Simulation summary

| Formula | Case | Theory | Remark | Result |
|---|---|---|---|---|
| amorphous In-Ga oxide (In:Ga = 3:1) | In atom (bonded to 5 O at 2.07 to 2.26 Å) (the lower in coupling of 2 such), defect-free, quenched sample 8 | HSE06 on r2SCAN geometries | such values missed their lab check, which had only other elements; a learned potential made the glass | quadrupole coupling C_Q of ¹¹⁵In -210 MHz |
| amorphous In-Ga oxide (In:Ga = 1:2) | In atom (with a share of the trapped electrons; neighbours O at 2.15, 2.21, 2.22 and 2.33 Å; nearest metal Ga at 2.58 Å; 1.54 Å from the defect) at an O vacancy with one H 3.6 Å away (charge -1; as H on metal; the missing O was bonded to 1 In and 2 Ga; the metals nearest to the vacant site are In at 1.5 Å, Ga at 1.7 Å, In at 2.5 Å, Ga at 3.0 Å and Ga at 3.3 Å) | r2SCAN | such values missed their lab check, which had only other elements; a learned potential made the glass; metals trap two of the electrons, and in HSE06 such forms are almost never as stable as charge +1; the sign means little, as η is near 1 | quadrupole coupling C_Q of ¹¹⁵In -290 MHz; field-gradient asymmetry η 0.95 |
| amorphous ternary oxide containing indium and zinc in a mole ratio of 1 to 1 | In atom (bonded to 6 O at 2.14 to 2.45 Å), pristine structure from quench run 7 | r2SCAN | such values missed their lab check, which had only other elements; a learned potential made the glass | quadrupole coupling C_Q of ¹¹⁵In 152 MHz; field-gradient asymmetry η 0.67 |
| amorphous In-Ga-Zn-O (In:Ga:Zn = 2:1:2) | In atom (bonded to 5 O at 2.04 to 2.19 Å), pristine structure from quench run 7 | r2SCAN | such values missed their lab check, which had only other elements; a learned potential made the glass | quadrupole coupling C_Q of ¹¹⁵In 187 MHz; field-gradient asymmetry η 0.89 |
| amorphous In-Zn oxide (In:Zn = 2:1) | In atom (bonded to 5 O; 3.28 Å from the defect) at interstitial H (charge +1; as a hydroxyl; nearest metals Zn at 2.3 Å, Zn at 2.4 Å, In at 2.7 Å, Zn at 2.9 Å and In at 2.9 Å) | HSE06 on r2SCAN geometries | such values missed their lab check, which had only other elements; a learned potential made the glass | quadrupole coupling C_Q of ¹¹⁵In 163 MHz |
| amorphous ternary oxide containing indium and gallium in a mole ratio of 2 to 1 | In atom (bonded to 6 O at 2.14 to 2.32 Å), pristine structure from quench run 7 | r2SCAN | such values missed their lab check, which had only other elements; a learned potential made the glass; the sign means little, as η is near 1 | quadrupole coupling C_Q of ¹¹⁵In 133 MHz; field-gradient asymmetry η 0.91 |
| amorphous In-Ga-Zn-O (In:Ga:Zn = 5:1:3) | In atom (neighbours O at 2.06, 2.11, 2.24, 2.26 and 2.44 Å; H at 1.86 Å; nearest metal Zn at 3.13 Å; 1.86 Å from the defect) at an O vacancy holding two H (charge +2; as one H on metal and a hydroxyl; the missing O was bonded to 2 In and 2 Zn; nearest metals In at 1.9 Å, Zn at 2.1 Å, Zn at 2.2 Å, In at 2.6 Å and Zn at 3.7 Å) | HSE06 on r2SCAN geometries | such values missed their lab check, which had only other elements; a learned potential made the glass | quadrupole coupling C_Q of ¹¹⁵In 298 MHz; field-gradient asymmetry η 0.85 |
| amorphous In-Ga-Zn oxide (In:Ga:Zn = 3:1:1) | In atom (bonded to 5 O; to 6 O without the defect; 2.36 Å from the defect) at an O vacancy (charge 0; the missing O was bonded to 2 In and 2 Zn; nearest metals Zn at 1.4 Å, Zn at 1.5 Å, In at 2.4 Å, In at 2.6 Å and Zn at 3.6 Å) | HSE06 on r2SCAN geometries | such values missed their lab check, which had only other elements; a learned potential made the glass | quadrupole coupling C_Q of ¹¹⁵In -234 MHz |
| low-density amorphous InGaZnO4 (5.53 g/cm³) | In atom (neighbours O at 2.08, 2.13 and 2.26 Å; H at 1.69 Å; nearest metal Ga at 3.37 Å; 1.69 Å from the defect) at an O vacancy with one H 2.7 Å away (charge -1; as H on metal; the missing O was bonded to 2 In and 1 Zn; the metals nearest to the vacant site are Zn at 1.7 Å, In at 1.7 Å, In at 2.3 Å, Zn at 3.2 Å and In at 3.3 Å) | HSE06 on r2SCAN geometries | such values missed their lab check, which had only other elements; a learned potential made the glass; metals trap two of the electrons, and in HSE06 such forms are almost never as stable as charge +1 | quadrupole coupling C_Q of ¹¹⁵In -623 MHz; field-gradient asymmetry η 0.54 |
| amorphous In-Ga-Zn-O (In:Ga:Zn = 2:3:1) | In atom (bonded to 5 O; 3.39 Å from the defect) at interstitial H (charge -1; as H on metal; nearest metals In at 1.9 Å, In at 2.0 Å, Ga at 3.0 Å, Ga at 3.2 Å and In at 3.4 Å) | LAK on r2SCAN geometries | such values missed their lab check, which had only other elements; a learned potential made the glass; the structure isn't a minimum in HSE06; usually not the lowest form at this charge | quadrupole coupling C_Q of ¹¹⁵In 208 MHz |
| amorphous In-Ga-Zn-O (In:Ga:Zn = 3:1:2) | In atom (bonded to 5 O and 1 H; to 6 O without the defect; 1.87 Å from the defect) at an O vacancy with one H 4.0 Å away (charge -1; as H on metal; the missing O was bonded to 2 In and 2 Zn; the metals nearest to the vacant site are In at 1.3 Å, In at 1.7 Å, In at 2.8 Å, Zn at 3.8 Å and Ga at 3.8 Å) | LAK on r2SCAN geometries | such values missed their lab check, which had only other elements; a learned potential made the glass; metals trap two of the electrons, and in HSE06 such forms are almost never as stable as charge +1 | quadrupole coupling C_Q of ¹¹⁵In 111 MHz |
| glassy In2O3 | In atom (bonded to 6 O; 2.89 Å from the defect) at interstitial H (charge -1; as a hydroxyl; nearest metals In at 2.5 Å, In at 2.6 Å, In at 2.8 Å, In at 2.9 Å and In at 3.0 Å) | r2SCAN | such values missed their lab check, which had only other elements; a learned potential made the glass; it may ionize in a larger cell; metals trap two of the electrons, and in HSE06 such forms are almost never as stable as charge +1; includes a lasting rearrangement of the glass | quadrupole coupling C_Q of ¹¹⁵In -109 MHz; field-gradient asymmetry η 0.54 |
| amorphous In-Ga-Zn-O (In:Ga:Zn = 3:2:1) | In atom (bonded to 6 O at 2.10 to 2.52 Å), pristine structure from quench run 7 | HSE06 on r2SCAN geometries | such values missed their lab check, which had only other elements; a learned potential made the glass; the sign means little, as η is near 1 | quadrupole coupling C_Q of ¹¹⁵In -212 MHz |
| amorphous ternary oxide containing indium and zinc in a mole ratio of 5 to 1 | In atom (bonded to 5 O; 3.63 Å from the defect) at interstitial H (charge -1; as H on metal; nearest metals In at 1.8 Å, In at 1.9 Å, Zn at 2.2 Å, Zn at 3.5 Å and In at 3.5 Å) | HSE06 on r2SCAN geometries | such values missed their lab check, which had only other elements; a learned potential made the glass; usually not the lowest form at this charge | quadrupole coupling C_Q of ¹¹⁵In 344 MHz |
| amorphous ternary oxide containing indium and zinc in a mole ratio of 1 to 2 | In atom (bonded to 6 O; 2.70 Å from the defect) at interstitial H (charge -1; as a hydroxyl; nearest metals Zn at 2.4 Å, Zn at 2.4 Å, In at 2.6 Å, In at 2.7 Å and Zn at 2.7 Å) | LAK on r2SCAN geometries | such values missed their lab check, which had only other elements; a learned potential made the glass; it may ionize in a larger cell; metals trap two of the electrons, and in HSE06 such forms are almost never as stable as charge +1; includes a lasting rearrangement of the glass | quadrupole coupling C_Q of ¹¹⁵In 206 MHz |
| amorphous ternary oxide containing indium and zinc in a mole ratio of 1 to 5 | In atom (bonded to 5 O; 3.51 Å from the defect) at an O vacancy (charge +2; the missing O was bonded to 2 In and 2 Zn; nearest metals In at 2.4 Å, In at 2.5 Å, Zn at 2.6 Å, Zn at 2.6 Å and Zn at 3.4 Å) | LAK on r2SCAN geometries | such values missed their lab check, which had only other elements; a learned potential made the glass | quadrupole coupling C_Q of ¹¹⁵In 244 MHz |
| amorphous In-Ga-Zn-O (In:Ga:Zn = 5:1:6) | In atom (bonded to 6 O; 3.31 Å from the defect) at an O vacancy with one H 2.6 Å away (charge -1; as H on metal; the missing O was bonded to 2 In and 2 Zn; the metals nearest to the vacant site are In at 1.6 Å, In at 1.9 Å, Zn at 2.6 Å, Zn at 2.7 Å and Zn at 2.9 Å) | LAK on r2SCAN geometries | such values missed their lab check, which had only other elements; a learned potential made the glass; it may ionize in a larger cell; metals trap two of the electrons, and in HSE06 such forms are almost never as stable as charge +1; the sign means little, as η is near 1 | quadrupole coupling C_Q of ¹¹⁵In -121 MHz |
| amorphous ternary oxide containing indium and zinc in a mole ratio of 1 to 3 | In atom (bonded to 5 O; 3.80 Å from the defect) at interstitial H (charge -1; as H on metal; nearest metals Zn at 1.6 Å, Zn at 2.4 Å, Zn at 2.4 Å, Zn at 2.7 Å and Zn at 3.2 Å) | LAK on r2SCAN geometries | such values missed their lab check, which had only other elements; a learned potential made the glass; usually not the lowest form at this charge; includes a lasting rearrangement of the glass; the sign means little, as η is near 1 | quadrupole coupling C_Q of ¹¹⁵In 331 MHz |
| amorphous In-Ga-Zn-O (In:Ga:Zn = 2:1:1) | In atom (bonded to 7 O; 2.98 Å from the defect) at an O vacancy holding one H (charge -1; as H on metal; the missing O was bonded to 3 In and 1 Zn; nearest metals In at 1.8 Å, In at 2.1 Å, Zn at 2.2 Å, In at 2.3 Å and Ga at 3.2 Å) | HSE06 on r2SCAN geometries | such values missed their lab check, which had only other elements; a learned potential made the glass; it may ionize in a larger cell; metals trap two of the electrons, and in HSE06 such forms are almost never as stable as charge +1; the sign means little, as η is near 1 | quadrupole coupling C_Q of ¹¹⁵In -252 MHz |
| amorphous In-Ga-Zn-O (In:Ga:Zn = 2:1:3) | In atom (bonded to 6 O; 2.71 Å from the defect) at interstitial H (charge +1; as a hydroxyl; nearest metals In at 2.5 Å, In at 2.6 Å, Ga at 2.6 Å, Zn at 2.7 Å and In at 2.7 Å) | LAK on r2SCAN geometries | such values missed their lab check, which had only other elements; a learned potential made the glass | quadrupole coupling C_Q of ¹¹⁵In 208 MHz |
| amorphous In-Ga-Zn-O (In:Ga:Zn = 1:1:2) | In atom (bonded to 6 O at 2.10 to 2.29 Å), pristine structure from quench run 8 | HSE06 on r2SCAN geometries | such values missed their lab check, which had only other elements; a learned potential made the glass | quadrupole coupling C_Q of ¹¹⁵In -160 MHz |
| amorphous In-Ga-Zn oxide (In:Ga:Zn = 1:2:1) | In atom (with a share of the trapped electrons; neighbours O at 2.18, 2.20, 2.30 and 2.38 Å; nearest metal Ga at 2.70 Å; 1.98 Å from the defect) at an O vacancy (charge 0; the missing O was bonded to 1 In and 3 Ga; nearest metals Ga at 1.4 Å, In at 2.0 Å, Ga at 2.3 Å, Ga at 2.6 Å and Ga at 3.5 Å) | HSE06 on r2SCAN geometries | such values missed their lab check, which had only other elements; a learned potential made the glass | quadrupole coupling C_Q of ¹¹⁵In -281 MHz; field-gradient asymmetry η 0.86 |
| amorphous ternary oxide containing indium and gallium in a mole ratio of 1 to 1 | In atom (bonded to 4 O at 2.01 to 2.15 Å), pristine structure from quench run 6 | r2SCAN | such values missed their lab check, which had only other elements; a learned potential made the glass | quadrupole coupling C_Q of ¹¹⁵In 329 MHz; field-gradient asymmetry η 0.68 |
| amorphous In-Ga-Zn-O (In:Ga:Zn = 10:1:1) | In atom (bonded to 6 O; 3.64 Å from the defect) at interstitial H (charge +1; as a hydroxyl; nearest metals Zn at 2.5 Å, In at 2.8 Å, In at 2.9 Å, In at 2.9 Å and In at 3.0 Å) | r2SCAN | such values missed their lab check, which had only other elements; a learned potential made the glass | quadrupole coupling C_Q of ¹¹⁵In -110 MHz; field-gradient asymmetry η 0.57 |